When a pair of neutral N and Se atoms in vacuum (unrestricted formalism, lowest electronic state obtained) is calculated with scalar-relativistic r2SCAN, the number of spin-up minus spin-down electrons with the atoms 0.4 Å apart is 3, the number of spin-up minus spin-down electrons with the atoms 0.45 Å apart is 3, the number of spin-up minus spin-down electrons with the atoms 0.5 Å apart is 3, the number of spin-up minus spin-down electrons with the atoms 0.6 Å apart is 3, the number of spin-up minus spin-down electrons with the atoms 0.7 Å apart is 3 and the number of spin-up minus spin-down electrons with the atoms 0.8 Å apart is 1. When an isolated pair of neutral Zr and Cs atoms (lowest electronic state found, spin-unrestricted) is calculated with scalar-relativistic CCSD(T) (remark: less sure, as one determinant describes the pair poorly; unlike r2SCAN's), the number of spin-up minus spin-down electrons with the atoms 2.6 Å apart is 3. We ran scalar-relativistic r2SCAN on an isolated pair of neutral S and Ge atoms (lowest electronic state found, spin-unrestricted) and found that its number of spin-up minus spin-down electrons with the atoms 1.1 Å apart is 0.00, its number of spin-up minus spin-down electrons with the atoms 1.2 Å apart is 0.00, its number of spin-up minus spin-down electrons with the atoms 1.3 Å apart is 0.00, its number of spin-up minus spin-down electrons with the atoms 1.4 Å apart is 0.00, its number of spin-up minus spin-down electrons with the atoms 1.5 Å apart is 0.00 and its number of spin-up minus spin-down electrons with the atoms 1.6 Å apart is 0.00. When a pair of neutral Mo and Cd atoms in vacuum (unrestricted formalism, lowest electronic state obtained) is calculated with scalar-relativistic LDA (remark: unlike r2SCAN's), the number of spin-up minus spin-down electrons with the atoms 1.8 Å apart is 4. When an isolated pair of neutral K and Re atoms (lowest electronic state found, spin-unrestricted) is calculated with scalar-relativistic Hartree-Fock (remark: unlike r2SCAN's), the number of spin-up minus spin-down electrons with the atoms 2.8 Å apart is 6. When a pair of neutral P and Cr atoms in vacuum (unrestricted formalism, lowest electronic state obtained) is calculated with scalar-relativistic PBE0 (remark: unlike r2SCAN's), the number of spin-up minus spin-down electrons with the atoms 0.7 Å apart is 3 and the number of spin-up minus spin-down electrons with the atoms 1 Å apart is 5. When a pair of neutral F and Ru atoms in vacuum (unrestricted formalism, lowest electronic state obtained) is calculated with scalar-relativistic r2SCAN, the number of spin-up minus spin-down electrons with the atoms 0.5 Å apart is 3, the number of spin-up minus spin-down electrons with the atoms 0.6 Å apart is 1, the number of spin-up minus spin-down electrons with the atoms 0.7 Å apart is 1, the number of spin-up minus spin-down electrons with the atoms 0.8 Å apart is 1, the number of spin-up minus spin-down electrons with the atoms 0.9 Å apart is 1 and the number of spin-up minus spin-down electrons with the atoms 1 Å apart is 1. When a pair of neutral Na and Ba atoms in vacuum (unrestricted formalism, lowest electronic state obtained) is calculated with scalar-relativistic r2SCAN, the number of spin-up minus spin-down electrons with the atoms 1.1 Å apart is 1, the number of spin-up minus spin-down electrons with the atoms 1.2 Å apart is 1, the number of spin-up minus spin-down electrons with the atoms 1.3 Å apart is 1, the number of spin-up minus spin-down electrons with the atoms 1.4 Å apart is 1, the number of spin-up minus spin-down electrons with the atoms 1.5 Å apart is 1 and the number of spin-up minus spin-down electrons with the atoms 3.25 Å apart is 1. When a pair of neutral Tc and Pb atoms in vacuum (unrestricted formalism, lowest electronic state obtained) is calculated with scalar-relativistic LDA (remark: unlike r2SCAN's), the number of spin-up minus spin-down electrons with the atoms 1.6 Å apart is 1. When an isolated pair of neutral Zn and Nb atoms (lowest electronic state found, spin-unrestricted) is calculated with scalar-relativistic r2SCAN, the number of spin-up minus spin-down electrons with the atoms 2.2 Å apart is 5, the number of spin-up minus spin-down electrons with the atoms 2.4 Å apart is 5 and the number of spin-up minus spin-down electrons with the atoms 2.6 Å apart is 5. We ran scalar-relativistic r2SCAN on a pair of neutral Zr and Os atoms in vacuum (unrestricted formalism, lowest electronic state obtained) and found that its number of spin-up minus spin-down electrons with the atoms 1.5 Å apart is 0.00, its number of spin-up minus spin-down electrons with the atoms 1.6 Å apart is 0.00, its number of spin-up minus spin-down electrons with the atoms 1.8 Å apart is 0.00 and its number of spin-up minus spin-down electrons with the atoms 2 Å apart is 0.00. We ran scalar-relativistic r2SCAN on a pair of neutral Mg and Tc atoms in vacuum (unrestricted formalism, lowest electronic state obtained) and found that its number of spin-up minus spin-down electrons with the atoms 0.5 Å apart is 1, its number of spin-up minus spin-down electrons with the atoms 0.6 Å apart is 1, its number of spin-up minus spin-down electrons with the atoms 0.8 Å apart is 3, its number of spin-up minus spin-down electrons with the atoms 1 Å apart is 1, its number of spin-up minus spin-down electrons with the atoms 1.1 Å apart is 1 and its number of spin-up minus spin-down electrons with the atoms 1.2 Å apart is 1. We ran scalar-relativistic r2SCAN on a pair of neutral He and Tc atoms in vacuum (unrestricted formalism, lowest electronic state obtained) and found that its number of spin-up minus spin-down electrons with the atoms 0.07 Å apart is 1, its number of spin-up minus spin-down electrons with the atoms 0.1 Å apart is 3, its number of spin-up minus spin-down electrons with the atoms 0.125 Å apart is 3, its number of spin-up minus spin-down electrons with the atoms 0.15 Å apart is 3, its number of spin-up minus spin-down electrons with the atoms 0.2 Å apart is 3 and its number of spin-up minus spin-down electrons with the atoms 0.25 Å apart is 3. We ran scalar-relativistic MP2 on an isolated pair of neutral Ne and Co atoms (lowest electronic state found, spin-unrestricted) (remark: less sure, as one determinant describes the pair poorly; unlike r2SCAN's) and found that its number of spin-up minus spin-down electrons with the atoms 1.6 Å apart is 1. We ran scalar-relativistic r2SCAN on an isolated pair of neutral F and Co atoms (lowest electronic state found, spin-unrestricted) and found that its number of spin-up minus spin-down electrons with the atoms 0.9 Å apart is 2, its number of spin-up minus spin-down electrons with the atoms 1 Å apart is 2, its number of spin-up minus spin-down electrons with the atoms 1.1 Å apart is 2, its number of spin-up minus spin-down electrons with the atoms 1.2 Å apart is 2, its number of spin-up minus spin-down electrons with the atoms 1.3 Å apart is 2 and its number of spin-up minus spin-down electrons with the atoms 1.4 Å apart is 2. We ran scalar-relativistic r2SCAN on a pair of neutral Fe and Bi atoms in vacuum (unrestricted formalism, lowest electronic state obtained) and found that its number of spin-up minus spin-down electrons with the atoms 1.4 Å apart is 3, its number of spin-up minus spin-down electrons with the atoms 1.5 Å apart is 3, its number of spin-up minus spin-down electrons with the atoms 2 Å apart is 5, its number of spin-up minus spin-down electrons with the atoms 2.2 Å apart is 5 and its number of spin-up minus spin-down electrons with the atoms 2.4 Å apart is 5.